First-principles data

When Cd2ScSbO6 (R3) is calculated with hybrid DFT (HSE06), the calculated minimum direct band gap is 3.64 eV and the bandgap calculated with spin–orbit coupling (SOC) is 3.63 eV.
When CuGa<sub>3</sub>As<sub>2</sub>Te<sub>2</sub> (C2, #5) is calculated with hybrid DFT (HSE06), the calculated minimum direct band gap is 0.99 eV.
We ran hybrid DFT (HSE06) on Fe<sub>3</sub>O<sub>2</sub>(O<sub>2</sub>)<sub>3</sub> (R-3m, #166) and found that its calculated minimum direct band gap is 0.08 eV, its density is 4.13 g/cm3 and its decomposition energy (negative if stable) is 361 meV per atom.
When Mg<sub>2</sub>SiO<sub>4</sub> (Cmc2<sub>1</sub>, #36) is calculated with hybrid DFT (HSE06), the calculated minimum direct band gap is 6.75 eV. As measured, Mg2SiO4 (forsterite, Pnma) has a band gap of 7.8 eV.
We ran hybrid DFT (HSE06) on Cd<sub>2</sub>Ge<sub>2</sub>Sb<sub>3</sub>P (C2, #5) and found that its calculated minimum direct band gap is 0.44 eV and its bandgap calculated with spin–orbit coupling (SOC) is 0.32 eV.
We ran hybrid DFT (HSE06) on BaSnF6 (R-3) and found that its calculated minimum direct band gap is 7.57 eV.
When CuZn<sub>2</sub>AlSe<sub>4</sub> (copper zinc aluminum selenide) (I-42m, #121) is calculated with hybrid DFT (HSE06), the calculated minimum direct band gap is 2.24 eV and the bandgap calculated with spin–orbit coupling (SOC) is 2.18 eV.
We ran hybrid DFT (HSE06) on Ba4Bi2O (I4mm) and found that its calculated minimum direct band gap is 1.07 eV.
We ran hybrid DFT (HSE06) on Ga<sub>2</sub>TiO<sub>5</sub> (gallium titanium oxide) (Cmcm, #63) and found that its calculated minimum direct band gap is 4.72 eV.
When CdIn4As4Se (R3m) is calculated with hybrid DFT (HSE06), the calculated minimum direct band gap is 0.44 eV.
We ran hybrid DFT (HSE06) on defect chalcopyrite ZnAl<sub>2</sub>Te<sub>4</sub> and found that its calculated minimum direct band gap is 2.57 eV.
When CsSn2(AsO4)3 (R-3c) is calculated with hybrid DFT (HSE06), the calculated minimum direct band gap is 4.23 eV, the density is 4.68 g/cm3 and the decomposition energy (negative if stable) is -11 meV per atom.
When Cs<sub>2</sub>PaF<sub>7</sub> (cesium protactinium fluoride) (C2/c, #15) is calculated with DFT (r2SCAN), the calculated minimum direct band gap is 4.61 eV.
We ran hybrid DFT (HSE06) on MgFe<sub>2</sub>Mo<sub>2</sub>O<sub>8</sub>Cl<sub>2</sub> (C2/m, #12) and found that its calculated minimum direct band gap is 2.55 eV.
When Ba<sub>2</sub>Mn<sub>2</sub>P<sub>2</sub>O (P6<sub>3</sub>/mmc, #194) is calculated with hybrid DFT (HSE06), the calculated minimum direct band gap is 1.98 eV.
We ran hybrid DFT (HSE06) on 9R-BaMnO3 (R-3m) and found that its calculated minimum direct band gap is 3.59 eV.